Calculated properties

Crystal	Space group	System	Theory	Volume [Å³ per atom]
GaAlO3	R3c, no. 161	-1% uniaxial strain parallel to [0001]	PBEsol	9